Simulation summary

Q: What does r2SCAN give for AlBa3In3 (C2/m, #12)?
A: The shortest In–Al bond length is 2.84 Å, the nearest-neighbour In–In distance is 3.13 Å, the shortest Ba–Al bond length is 3.59 Å and the shortest Ba–In bond length is 3.61 Å.

Task: estimate the r2SCAN+rVV10 result for AgAuBa2Sb2 (P-6m2, #187).
Answer: shortest Ag–Sb bond length 2.77 Å, shortest Au–Sb bond length 2.77 Å and shortest Ba–Au bond length 3.61 Å

Task: estimate the r2SCAN result for CoCuPd4 (P4/mmm, #123).
Answer: shortest Co–Pd bond length 2.61 Å and shortest Pd–Cu bond length 2.62 Å

Task: estimate the r2SCAN result for CoRhSiTi (F-43m, #216).
Answer: shortest Co–Si bond length 2.56 Å, shortest Ti–Co bond length 2.56 Å and shortest Ti–Rh bond length 2.56 Å

Q: What does r2SCAN give for Ge2LaYZn2 (P6_3/mmc, #194)?
A: The shortest Zn–Ge bond length is 2.47 Å, the shortest Y–Ge bond length is 3.07 Å and the shortest La–Zn bond length is 3.14 Å.

Task: estimate the r2SCAN+rVV10 result for C16H10AgF6N4O2Sb (P-1, #2).
Answer: shortest O–H bond length 0.96 Å, shortest C–H bond length 1.08 Å, shortest C–N bond length 1.15 Å, shortest C–O bond length 1.35 Å, nearest-neighbour C–C distance 1.39 Å and shortest Sb–F bond length 1.89 Å

Task: estimate the r2SCAN+rVV10 result for Tl2CeU2S6 (C2/m).
Answer: shortest U–S bond length 2.75 Å, shortest Ce–S bond length 2.83 Å and shortest Tl–S bond length 3.21 Å

Q: What does r2SCAN+rVV10 give for MnS7Sb4 (C2/m, #12)?
A: The shortest Mn–S bond length is 2.46 Å and the shortest Sb–S bond length is 2.49 Å.

Q: What does r2SCAN+U give for F6InMoSr (P-31c, #163)?
A: The shortest Mo–F bond length is 2.07 Å, the shortest Sr–F bond length is 2.44 Å and the shortest In–F bond length is 2.71 Å.

Q: What does r2SCAN give for Sn2OF2 (P42/nmc)?
A: The shortest Sn–O bond length is 2.11 Å and the shortest Sn–F bond length is 2.38 Å.

Q: What does r2SCAN give for CsKO3Se (P-3m1, #164)?
A: The shortest Se–O bond length is 1.70 Å, the shortest K–O bond length is 2.73 Å and the shortest Cs–O bond length is 3.21 Å.

Task: estimate the r2SCAN result for Li2O18P6Sn (P1, #1).
Answer: shortest P–O bond length 1.45 Å, shortest Li–O bond length 1.82 Å and shortest Sn–O bond length 2.02 Å

Task: estimate the r2SCAN+rVV10 result for nitric acid monohydrate (Pna2_1, #33).
Answer: shortest H–O bond length 1.02 Å and shortest N–O bond length 1.25 Å

Q: What does r2SCAN give for AlCa2FO9Si2Ti (P1, #1)?
A: The shortest Si–O bond length is 1.63 Å, the shortest Ti–O bond length is 1.73 Å, the shortest Al–O bond length is 1.81 Å, the shortest Al–F bond length is 1.83 Å, the shortest Ca–O bond length is 2.26 Å and the shortest Ca–F bond length is 2.27 Å.

Q: What does r2SCAN give for La2Pt6SbSi (Pmmn, #59)?
A: The shortest Pt–Si bond length is 2.38 Å, the shortest Pt–Sb bond length is 2.62 Å and the shortest La–Pt bond length is 3.09 Å.

Q: What does r2SCAN+rVV10 give for InTi4Te8 (R-3m)?
A: The shortest Ti–Te bond length is 2.77 Å and the shortest In–Te bond length is 3.07 Å.

Q: What does r2SCAN+rVV10 give for CsKCa2Bi2 (P4mm)?
A: The shortest Ca–Bi bond length is 3.21 Å, the shortest Cs–Bi bond length is 3.77 Å and the shortest K–Bi bond length is 3.79 Å.

Q: What does r2SCAN give for La6MgZn3 (P2_1/m, #11)?
A: The nearest-neighbour La–La distance is 3.11 Å, the shortest La–Zn bond length is 3.13 Å and the shortest La–Mg bond length is 3.36 Å.

Task: estimate the r2SCAN+rVV10 result for Tb2Te6Tl3Y (C2/m, #12).
Answer: shortest Tb–Te bond length 3.09 Å, shortest Y–Te bond length 3.09 Å and shortest Tl–Te bond length 3.43 Å

Q: What does r2SCAN give for Cu2GaSc3 (P-3m1, #164)?
A: The shortest Sc–Cu bond length is 2.77 Å and the shortest Sc–Ga bond length is 2.84 Å.

Q: What does r2SCAN give for AlCrRh2 (Fm-3m, #225)?
A: The shortest Rh–Al bond length is 2.60 Å and the shortest Rh–Cr bond length is 2.60 Å.

Q: What does r2SCAN give for Bi3ClO4 (P4/mmm, #123)?
A: The shortest Bi–O bond length is 2.24 Å and the shortest Bi–Cl bond length is 3.41 Å.

Q: What does r2SCAN+U give for CuO4SnZn (Imma, #74)?
A: The shortest Zn–O bond length is 1.98 Å, the shortest Cu–O bond length is 2.00 Å and the shortest Sn–O bond length is 2.06 Å.

Q: What does r2SCAN give for Ga4MgSr (P6/mmm, #191)?
A: The nearest-neighbour Ga–Ga distance is 2.56 Å, the shortest Mg–Ga bond length is 2.99 Å and the shortest Sr–Ga bond length is 3.36 Å.

Q: What does r2SCAN+rVV10 give for C18H6Ag2N14 (P2_1/c, #14)?
A: The shortest C–H bond length is 1.08 Å, the shortest C–N bond length is 1.16 Å, the nearest-neighbour N–N distance is 1.32 Å, the nearest-neighbour C–C distance is 1.38 Å and the shortest Ag–N bond length is 2.23 Å.

Q: What does r2SCAN give for Ce2LiPuS5 (Cmc2_1, #36)?
A: The shortest Li–S bond length is 2.34 Å, the shortest Pu–S bond length is 2.67 Å and the shortest Ce–S bond length is 2.89 Å.

Q: What does r2SCAN+rVV10 give for Fr2CuAsS4 (P-1)?
A: The shortest As–S bond length is 2.16 Å, the shortest Cu–S bond length is 2.23 Å and the shortest Fr–S bond length is 3.48 Å.

Task: estimate the r2SCAN result for FeLa3Sn (Pm-3m, #221).
Answer: shortest La–Fe bond length 2.61 Å and shortest La–Sn bond length 3.70 Å

Task: estimate the r2SCAN result for AgO8RbTc2 (C2/m, #12).
Answer: shortest Tc–O bond length 1.71 Å, shortest Ag–O bond length 2.38 Å and shortest Rb–O bond length 2.82 Å

Q: What does r2SCAN give for CoY6Zn5 (Immm, #71)?
A: The shortest Y–Co bond length is 3.00 Å and the shortest Y–Zn bond length is 3.04 Å.

Task: estimate the r2SCAN result for SrRuGe3 (I4mm).
Answer: shortest Ru–Ge bond length 2.38 Å and shortest Sr–Ge bond length 3.27 Å

Task: estimate the r2SCAN+U result for Mn2O7Pt2 (Fd-3m, #227).
Answer: shortest Pt–O bond length 1.97 Å and shortest Mn–O bond length 2.12 Å